When a surface Pt atom (bonded to 3 Pt, and to 2 C and Al of the adsorbate; 1.8 Å above the adsorbate-free surface's top heavy atom) beside the adsorbed product of the step AlMe2* → AlMe* + Me* (earlier: AlMe3 monomer dissociates at its bond to Me) on bare Pt(111) (coverage 0.94 per nm²) is calculated with r²SCAN ΔSCF on r²SCAN+rVV10 geometries (remark: its lab check passed, but had no case like this; one Me had left the Al atom beforehand, which the equation doesn't show; the program warned about the relaxation's electronic state; the product may have lower forms), the Pt 4f7/2 binding energy (referenced to the Fermi level, calibrated to one measured line) is 71.63 eV, the Pt 4f7/2 chemical shift referenced to the substrate's own Pt 4f7/2 line is 0.57 eV, the Pt 4f7/2 CLS in the initial-state approximation, relative to the substrate peak is -0.30 eV and the relaxation contribution to the Pt 4f7/2 chemical shift with respect to the substrate peak is 0.87 eV.